HfCoNiSi2 [I-4m2] | SevenNet-l3i5 (machine-learned potential) (remark: without LO-TO splitting) | highest optical phonon frequency at Γ: 491 1/cm